Calculated properties

- hafnium germanate [No. 88]: HSE03 theoretical width of the largest electronic gap close to E_F 5.675 eV, theoretical HOMO-LUMO gap 5.675 eV
- alumina [No. 160], Al-site Pb (6-fold site), 1-in-14 replacement: HSE theoretical width of the largest electronic gap close to E_F 2.361 eV, theoretical HOMO-LUMO gap 0.940 eV, net μ_spin per cell 1 μ_B, largest on-site spin moment 0.185 μ_B; vs measured: undoped Al2O3 (α (sapphire), R-3c): band gap 8.8 eV
- barium hydride [No. 62], Ba-site La, 1-in-8 replacement: GGA-PBEsol theoretical width of the largest electronic gap close to E_F 2.279 eV, theoretical HOMO-LUMO gap 0.000 eV
- TaAlN2O [No. 9], Ta-site W, 1-in-6 replacement: GGA-PBE theoretical width of the largest electronic gap close to E_F 2.235 eV, theoretical HOMO-LUMO gap 0.497 eV
- zinc iodide, I-site S in a sheet, 1-in-24 replacement: HSE theoretical width of the largest electronic gap close to E_F 2.397 eV, theoretical HOMO-LUMO gap 1.458 eV, net μ_spin per cell 1 μ_B, largest on-site spin moment 0.485 μ_B
- 4H-SiC [P63mc], N substituting for C (site 2 of 2), under -1% of biaxial strain in the (0001) plane, 1 in 16: PBE0 theoretical width of the largest electronic gap close to E_F 2.225 eV, theoretical HOMO-LUMO gap 0.000 eV; vs measured: undoped SiC (4H, P63mc): band gap 3.3 eV (approximate)
- AlAuAsBr [No. 9], Al-site Ga, 1-in-8 replacement: HSE03 theoretical width of the largest electronic gap close to E_F 1.949 eV, theoretical HOMO-LUMO gap 1.949 eV
- ordered Ga0.5Al0.5N [No. 123], neutral missing N atom (next to 2 Al and 4 Ga), (001)-oriented, in-plane biaxial strain of +0.8%, supercell size 32 atoms: GGA-PBEsol (remark: doubtful) theoretical width of the largest electronic gap close to E_F 0.415 eV
- B2AsSb [No. 115], As-site Si, 1-in-8 replacement: GGA-PBE (remark: doubtful: the k-points may have missed a band edge, or a crossing of bands) theoretical width of the largest electronic gap close to E_F 0.894 eV, theoretical HOMO-LUMO gap 0.000 eV
- AlInPAs [No. 25]: HSE06@PBE theoretical width of the largest electronic gap close to E_F 1.558 eV, theoretical HOMO-LUMO gap 1.558 eV
- Al2InN3 [No. 156], Al-site Ga (site 3 of 4), 1-in-12 replacement: r²SCAN theoretical width of the largest electronic gap close to E_F 0.879 eV, theoretical HOMO-LUMO gap 0.879 eV
- CaCdMo2O8 [I-4], Ta substituting for Mo (site 2 of 2), 1 in 4: GGA-PBEsol theoretical width of the largest electronic gap close to E_F 2.515 eV, theoretical HOMO-LUMO gap 0.000 eV
- GeSi2N4 [No. 11]: HSE06@PBE theoretical width of the largest electronic gap close to E_F 5.094 eV, theoretical HOMO-LUMO gap 5.094 eV
- ordered GaSe0.75S0.25 [No. 156], neutral S interstitial, (0001)-oriented, in-plane biaxial strain of -2.4%, supercell size 32 atoms: HSE06@PBE theoretical width of the largest electronic gap close to E_F 1.688 eV, theoretical HOMO-LUMO gap 1.688 eV
- Lu2Si4TaNbO16 [No. 115], neutral missing O atom (site 2 of 4), 24-atom host supercell: HSE06@PBE theoretical width of the largest electronic gap close to E_F 1.964 eV, theoretical HOMO-LUMO gap 1.829 eV
- Bi2NiPdY2 [No. 160]: LAK theoretical width of the largest electronic gap close to E_F 0.326 eV, theoretical HOMO-LUMO gap 0.326 eV
- SnTi2CdO6 [No. 146], Sn-site vanadium, 1-in-4 replacement: GGA-PBEsol theoretical width of the largest electronic gap close to E_F 0.783 eV, theoretical HOMO-LUMO gap 0.433 eV
- ordered AlP0.6Sb0.4 [No. 119]: HSEsol theoretical width of the largest electronic gap close to E_F 1.475 eV, theoretical HOMO-LUMO gap 1.475 eV
- AlInO3 [No. 155], O-site N (4-fold site), N doping level: 4.17%: PBE+D3 theoretical width of the largest electronic gap close to E_F 1.063 eV, theoretical HOMO-LUMO gap 0.793 eV
- AlInGa2P4 [I-42m]: GGA-PBEsol theoretical width of the largest electronic gap close to E_F 1.436 eV, theoretical HOMO-LUMO gap 1.436 eV
- K4Br3Cl [Im-3m]: PBE+D3(BJ) theoretical width of the largest electronic gap close to E_F 4.451 eV, theoretical HOMO-LUMO gap 4.451 eV
- ordered Sc0.5Al0.5N [No. 33]: PBE0 theoretical width of the largest electronic gap close to E_F 5.066 eV, theoretical HOMO-LUMO gap 5.066 eV
- α-Al2S3 [P61], neutral S vacancy (site 2 of 3), 30-atom cell: HSE06@PBE theoretical width of the largest electronic gap close to E_F 3.049 eV, theoretical HOMO-LUMO gap 3.049 eV; vs measured: undoped Al2S3 (α, P61): band gap 4.1 eV (300 K)
- RbAlHf2S5O [Cm], neutral Rb interstitial, 30-atom cell: GGA-PBE theoretical width of the largest electronic gap close to E_F 0.785 eV, theoretical HOMO-LUMO gap 0.000 eV